{"formula": "monoclinic HfO2", "case": "fluorine-barium pair (F_O–Ba_Hf), O sublattice position coordinated by 3 Hf atoms, mean separation 2.08 Å, total spin magnetization 1 μB (charge state -2), 0 μB (charge state -3)", "xc": "DD-r2SCAN", "remark": "it has rearranged away from the named sites; one charge is never the lowest (negative U); such barriers missed their lab check, and real ones can be far lower", "classical capture barrier from the configuration-coordinate curves (electron capture at charge -2) [eV]": 0.04, "Marcus capture barrier (electron capture at charge -2) [eV]": 0.04}